Calculated properties

With CHGNet 0.3.0 (machine-learned potential), we obtain for AlB2-type NbB$_{2}$ in No. 191 (+2% biaxial strain in the (11-20) plane) an energy relative to the unstrained cell of 4.573 meV/atom and a mean in-plane stress, positive in tension of 2.798 GPa.
With PBEsol, we obtain for GaAl$_{3}$N$_{4}$ in No. 115 (+3% uniaxial strain along [001], other dimensions held) an energy relative to the unstrained cell of 8.183 meV/atom and a uniaxial stress, positive in tension of 8.256 GPa.
With LAK, we obtain for ceria (CeO$_{2}$) (+2% uniaxial strain along [111], other dimensions held) an energy relative to the unstrained cell of 3.091 meV/atom and a uniaxial stress, positive in tension of 4.482 GPa.
Calculations on AlBNP in No. 156 (+0.8% biaxial strain in the (0001) plane) with PBE yield an energy relative to the unstrained cell of 1.846 meV/atom and a mean in-plane stress, positive in tension of 3.256 GPa.
Calculations on graphite (C) in P63/mmc (+2.4% biaxial strain in the (0001) plane) with PBE+D2 yield an energy relative to the unstrained cell of 36.49 meV/atom and a mean in-plane stress, positive in tension of 26.91 GPa.
Calculations on 4H-Ag (-4.5% biaxial strain in the (0001) plane, other dimensions held) with PBEsol (remark: doubtful) yield an energy relative to the unstrained cell of 74.02 meV/atom.
With PET-OMat-S (machine-learned potential), we obtain for K2S in Fm-3m (+2% uniaxial strain along [111]) an energy relative to the unstrained cell of 0.870 meV/atom and a uniaxial stress, positive in tension of 0.385 GPa.
Calculations on L12 ScAl$_{3}$ (-1.5% biaxial strain in the (110) plane) with PET-OMAD-S (machine-learned potential) yield an energy relative to the unstrained cell of 4.720 meV/atom and a mean in-plane stress, positive in tension of -3.032 GPa.
With LDA, we obtain for YAlN2 in P3m1 (+3% biaxial strain in the (0001) plane, other dimensions held) an energy relative to the unstrained cell of 22.33 meV/atom and a mean in-plane stress, positive in tension of 8.190 GPa.
With GFN1-xTB (tight binding), we obtain for zinc-blende AlP (-0.5% biaxial strain in the (001) plane) an energy relative to the unstrained cell of 0.323 meV/atom and a mean in-plane stress, positive in tension of -0.513 GPa.
With LDA, we obtain for wurtzite ZnS (+2.25% biaxial strain in the (0001) plane) an energy relative to the unstrained cell of 9.218 meV/atom and a mean in-plane stress, positive in tension of 3.599 GPa.
With LDA, we obtain for cubic SrCl$_{2}$ (+1% biaxial strain in the (001) plane) an energy relative to the unstrained cell of 1.502 meV/atom and a mean in-plane stress, positive in tension of 0.878 GPa.